formula, symmetry, case, method, remark, result
monoclinic hafnia, -, "Nb-on-Hf substitution, charge -1, spin 1, about C1 symmetry, nucleus: Hf with 7 O at 2.05 to 2.26 Å, 3.39 Å from the atom with the most spin", DD-PBE0 on HSE06 geometries, hardly checked against measurements for such a metal; the isotropic part lacks core polarization, isotropic hyperfine coupling constant of ¹⁷⁷Hf 3.62 MHz; dipolar ¹⁷⁷Hf hyperfine coupling constant T (A∥ = a_iso + 2T) -0.09 MHz
otherwise hydrogen-terminated Si(110) surface, -, "reaction GeH3* + H* → GeH2* + H2(g) (elimination from an adsorbed fragment; the group's H leaves with the other site's H) at two bonded surface atoms (Si-GeH3 and Si-H), A = 1.25 nm² per surface cell", r2SCAN+rVV10, "not checked against measurements; may be too high, as the path was followed without spin", "activation energy Ea 2.39 eV; max(Ej − Ei) over all states i and later states j of the reaction path, including the desorbed state 2.39 eV"
"amorphous mixed oxide of indium, gallium and zinc in the atomic proportions 1:3:6", -, "Zn atom (bonded to 4 O; 3.43 Å from the defect) at an O vacancy holding two H (charge +2; as one H on metal and a hydroxyl; the missing O was bonded to 1 Ga and 3 Zn; nearest metals Ga at 1.7 Å, Zn at 2.0 Å, Zn at 2.1 Å, Zn at 2.4 Å and Ga at 3.3 Å)", r2SCAN meta-GGA, "not checked against measurements; a learned potential made the glass; includes a lasting rearrangement of the glass; without the cell's charged background, about 0.2 eV higher per unit of positive charge; with the core hole its sign may differ", initial-state Zn 1s binding energy relative to the average for zinc in the defect-free film -0.14 eV; defect-induced initial-state shift in the Zn 1s binding energy of the same atom 0.41 eV
aqueous HF/acetic acid etch step that breaks the Si-O bond of the SiO₂ model cluster SiF₃-OSiH₃, -, "microsolvated by 3 additional H2O, c(preassociated etchant) = 1 mol/L, associative path", ωB97M-V/C-PCM//B3LYP-D4, this method missed its lab check; the change with temperature is unreliable, per-bond log10 TST rate (rate in s⁻¹) for 1 M preassociated etchant at T = 80 °C 5.6
free pair of neutral molybdenum and antimony atoms, -, "classical trajectories on the repulsive branch of the lowest potential curve found, at the stated c.m. energy", scalar-relativistic r2SCAN, not checked against measurements, transport cross-section σtr at E = 100 eV 5.49 Å²; transport cross-section σtr at E = 300 eV 3.43 Å²; transport cross-section σtr at E = 1000 eV 1.89 Å²; transport cross-section σtr at E = 3000 eV 1.03 Å²
third transition state in the aqueous cleavage of the Si-O bond of Si(OH)2F-OSi(OH)3 (a cluster model of SiO2) by HF2⁻ with NH4⁺, -, "3 further explicit waters, etchant at 1 mol/L, its parts already together, associative path; at this point: Si-O breaks", ωB97M-V/SMD//B3LYP-D4, -, WBI of the Si–O bond to the leaving group 0.20; central Si atomic charge (IAO) 2.01 e; net atomic charge of the leaving O from IAO population analysis -0.89 e
"α-cristobalite SiO₂(101) with mixed OSiMe3/OH termination (2.4 and 2.4 nm⁻², respectively)", -, "etch step (*O)Si(CH3)3 + HF(g) → *OH + SiF(CH3)3(g) (HF breaking the last Si-O back bond), surface area of 1.63 nm² per cell", r2SCAN+rVV10, -, Si-F separation at the saddle point (bond formed in the reaction) 2.01 Å; O-H separation at the saddle point (bond formed in the reaction) 0.99 Å; interatomic F-H distance in the activated complex (bond cleaved by the reaction) 1.64 Å; interatomic Si-O distance in the activated complex (bond cleaved by the reaction) 1.92 Å; lower bound on the barrier's imaginary frequency along the reaction coordinate at the transition state 199 1/cm
alpha-aluminum oxide, -, "Hf-on-Al substitution, most favourable atomic arrangement for each defect charge", HSE06 hybrid DFT, not checked against measurements, transition level ε(0/−1) measured from the VBM 7.45 eV; pressure coefficient of ε(0/-1) − EV 36 meV/GPa; ∂(E_CBM − ε(0/-1))/∂P 15 meV/GPa
wurtzite-structure GaN with 8.33% of its cation sites occupied by Gd, -, "(0001) film, -3% biaxial strain, Ga₄₄Gd₄N₄₈ SQS cell, homogeneous polarization switching via the h-BN-like structure", r2SCAN meta-GGA, -, Ps along c (ΔP/2) 139.7 μC/cm2
1L-GeS in the SnS-type phase, -, "εxx = εyy = -2%, geometry optimized from a polar structure", DFT-LDA, not checked against measurements, valence band maximum with respect to the top-surface vacuum level -4.332 eV; CB edge position vs. top vacuum level -3.499 eV
the gas-phase dissociation SnCl3(NHtBu) → SnCl2(NHtBu) + Cl, -, -, r2SCAN-D4//ωB97X-D3(BJ), not checked against measurements, bond dissociation energy D_0 3.42 eV
gas-phase release of a singly charged oxygen cation from RuOF₃⁺ to form RuF₃, -, -, ωB97M-V//ωB97X-D3(BJ), not checked against measurements, dissociation energy D_0 6.36 eV
AlH2Cl adsorbed on Al/Co-terminated CoAl(110), -, -, rev-vdW-DF2, -, shortest adsorbate-to-substrate Al–Co bond distance 2.32 Å; shortest Al_ads–Al_surf distance 2.79 Å; shortest adsorbate-to-substrate H–Co bond distance 1.53 Å; Al-Cl bond length of the adsorbed species 2.10 Å; Al-H bond length of the adsorbed species 2.01 Å
AlN(0001):H, -, "reaction AlCl3(g) + H* → AlCl2* + HCl(g) (exchange with a surface group; the molecule's Cl atom bonds to the surface group's H atom, and the rest of the molecule stays on the surface) at a surface Al atom, three-quarters of the surface atoms H-terminated, A = 1.00 nm² per cell", RPBE//r2SCAN+rVV10, not checked against measurements, "adsorption energy of the reactant before it reacts (negative values mean binding) -1.64 eV; reaction energy after desorption of the gaseous product, relative to the separated reactants 0.10 eV; reaction energy excluding product desorption (separated reactants to adsorbed products) 0.16 eV; ΔE_des of the gaseous product -0.06 eV"
reaction of adsorbed RuF₅ with adsorbed AlH₂ to form adsorbed RuF₄ and AlH₂F on Ru(0001), -, -, harmonic transition-state theory on rev-vdW-DF2, this method missed its lab check on barriers; further bonds break past the saddle, "log10 of the forward rate constant in s⁻¹ at 200 °C, per site at unit coverages 11.9; log10 of the forward rate constant in s⁻¹ at 300 °C, per site at unit coverages 11.9; log10 of the forward rate constant in s⁻¹ at 400 °C, per site at unit coverages 11.9; log10 of the backward rate constant in site⁻¹ s⁻¹ at 300 °C and unit coverages -7.8"
monoclinic IGZO (InGaZnO₄), P2/m, "O vacancy defect adjacent to an O vacancy defect, ordered-cation model, O site with local environment Ga×2, Zn×2, mean 1.99 Å, and O site with local environment Ga×2, Zn×2, mean 1.99 Å, N↑ − N↓ equivalent to 1 μB at q = +1 and 0 μB at q = 0, q = +1 not in its lowest-energy configuration but a metastable one", HSE06 + one-dimensional multiphonon theory, "one charge is never the lowest (negative U); other routes probably dominate; such values missed their lab check badly, and real capture can be far faster", "direct MPE electron capture cross section at room temperature (initial charge +1) 5.8e-17 cm²; direct MPE electron capture cross section at 150 K (initial charge +1) 1.1e-16 cm²; direct MPE electron capture cross section at 450 K (initial charge +1) 3.8e-17 cm²; Cn (300 K, direct multiphonon capture, defect charge q = +1 before capture) 1.4e-09 cm³/s; local Arrhenius activation energy of the electron-capture cross-section σn at about 300 K, trap charge +1 before capture -0.03 eV"
"CHOH* on NiSi(010) (Ni/Si termination, cell with b < a < c)", -, -, RPBE//rev-vdW-DF2, the same calculation in rev-vdW-DF2 missed its lab check, "E_form (ref. CH₄(g), H₂O(g), H₂(g)) 1.76 eV"
additional ruthenium atom in an amorphous SiBCN matrix containing 8% hydrogen, -, "net charge +3, mean of per-cell minimum-energy sites", r2SCAN meta-GGA, this method missed its lab check; the glass is a bond-switching model; the guest binds to a flaw of the glass in some cells; charge or spin leaves the guest in some cells, dNN of Ru 2.04 Å
atomic I adsorbed on Ru/Si-terminated CsCl-type RuSi(110) precovered with 2.9 Me-amd per nm², -, "1.7 nm² cell, Me-amd: N,N'-dimethylacetamidinate", rev-vdW-DF2, "the layer rearranges into a higher form than its reference, and a lower one may exist", shortest adsorbate-to-substrate I–Ru bond distance 2.87 Å
cubic scandium trialuminide (Al₃Sc), Pm-3m, "isolated 0.61 nm thick (100) slab, 3-atomic-layer slab, Al termination on both surfaces, ordered H overlayer adsorbed on the upper one at a coverage of 6 atoms/nm², 300 K, current ∥ [011]", RPBE on rescaled r2SCAN geometries, not checked against measurements, ballistic conductance per width G/W at -0.2 eV relative to the Fermi level 5.71 G₀/nm; ballistic conductance per width G/W at -0.1 eV relative to the Fermi level 5.53 G₀/nm; ballistic conductance per width G/W at +0.1 eV relative to the Fermi level 5.20 G₀/nm; ballistic conductance per width G/W at +0.2 eV relative to the Fermi level 4.62 G₀/nm
NH₂OH binding to [Hg(H₂O)₆]²⁺ in water (giving [Hg(NH₂OH)(H₂O)₅]²⁺ + H₂O), -, "ligand, in any protonation state: hydroxylamine", LC-ωPBE-D3(BJ)/SMD//B3LYP-D4 with no outer waters, the same calculation in ωB97M-V/SMD missed its lab check; the method's mean absolute error on like measurements is 8.8 log units, binding constant expressed as log10 K at 25 °C 6.6
cubic LuPb₃, Pm-3m, r2SCAN-optimized geometry, HSE06 hybrid DFT, -, ρ₀λ product (constant mean free path approximation) 9.81 ×10⁻¹⁶ Ω m²
gas-phase abstraction reaction of InF₃ with SiH₃ to give InF₂ and SiH₃F, -, -, ωB97X-D3(BJ), -, "Hirshfeld partial charge on the In atom of the first product 0.71 e; Si-F distance (new bond, second product) 1.61 Å; Mayer bond order of the second product's new silicon–fluorine bond 1.06; Hirshfeld charge of the silicon atom in the second product 0.43 e"
non-crystalline Ga₂O₃, -, "O atom (bonded to 4 Ga; 3.22 Å from the defect) at interstitial H (charge -1; as a hydroxyl; nearest metals Ga at 2.6 Å, Ga at 2.6 Å, Ga at 2.8 Å, Ga at 2.9 Å and Ga at 3.1 Å)", r2SCAN meta-GGA, "not checked against measurements; a learned potential made the glass; metals trap two of the electrons, and in HSE06 such forms are almost never as stable as charge +1; includes a lasting rearrangement of the glass; without the cell's charged background, about 0.2 eV higher per unit of positive charge; with the core hole its sign may differ", initial-state O 1s binding energy relative to the average for oxygen in the defect-free film -0.56 eV; defect-induced initial-state shift in the O 1s binding energy of the same atom -0.16 eV
gas-phase abstraction Al(CH3CH(CH3)O)(CH3)2 + CH3 → Al(CH3CH(CH3)O)(CH2)(CH3) + CH4, -, -, CCSD(T)//ωB97X-D3(BJ), -, heat of reaction ΔH at 298 K -24.4 kJ/mol
one Zr atom on defect-free freestanding single-layer GaS, -, -, rev-vdW-DF2 on r2SCAN+rVV10 geometries, not checked against measurements; the atom pulls one of the sheet's from its place; a trap on the path costs more to leave; assumes that the spin changes freely, through-sheet diffusion barrier from where the atom lands 0.88 eV
an interstitial O2 molecule in amorphous In-Zn oxide (In:Zn = 1:5), -, -, HSE06 (relaxed in HSE06), "a learned potential made the glass; not checked against measurements, and a related check on crystals missed; the sites that gave a value needn't be typical", standard deviation over sites beside voids of the effective correlation energy U 0.76 eV
the aqueous oxidation of the Ge-Sn bond of GeH2(OH)-SnH3 (a cluster model of GeSn) by H2O2, -, "3 further explicit waters, etchant at 1 mol/L, one-step oxidation", PBE0-D3(BJ)/SMD//B3LYP-D4, "this method missed its lab check; B3LYP-D4 and ωB97M-V disagree, so the saddle may be misplaced", Gibbs energy of activation at 25 °C taken as the largest increase from the reactants or any preceding minimum 126.4 kJ/mol; log10 of the Eyring rate constant per bond (s⁻¹) at 25 °C and 1 M etchant -9.3
β-silicon nitride, -, "Y-on-Si substitution, in the q = -1 charge state", r2SCAN meta-GGA, -, N Bader charge averaged over 4 atoms located 2.1 Å from the center of the defect -2.22 e; Bader effective charge of an individual N atom at a distance of 2.8 Å from the defect center -2.32 e; Si Bader charge averaged over 3 atoms located 3.0 Å from the center of the defect 3.09 e; Si Bader charge averaged over 2 atoms located 3.1 Å from the center of the defect 3.08 e; Bader effective charge of an individual N atom at a distance of 3.2 Å from the defect center -2.31 e; Bader effective charge of an individual Si atom at a distance of 3.2 Å from the defect center 3.09 e
loss of Cl⁻ from OsCl₃ on gas-phase electron attachment to leave neutral OsCl₂, -, -, r2SCAN-D4//ωB97X-D3(BJ), not checked against measurements, minimum energy thermochemically required for the reaction at 0 K 0.10 eV
CCN adsorbed on the Al/Ni-terminated NiAl(110) surface, -, -, r2SCAN+rVV10//rev-vdW-DF2, the same calculation in rev-vdW-DF2 missed its lab check, "E_form (ref. CH₄(g), NH₃(g), H₂(g)) 4.93 eV"
orthorhombic (Pca2_1) Hf₀.₅Zr₀.₅O₂(001) ferroelectric capacitor with Pd(111) electrodes at zero bias, -, "8-cation-layer film, cation-ordered, fcc Pd electrodes strained to the film's lattice, monodomain, sharp interfaces, polarization referenced to the cubic fluorite phase", PBEsol with a finer k-mesh on r2SCAN+rVV10 geometries, the same calculation in r2SCAN+rVV10 missed its lab check; the electrode is strained by up to 5.4%; includes any change in the interface's bonding, change in the interfacial barrier EC − EF on ferroelectric switching (P away from minus toward the electrode) -0.31 eV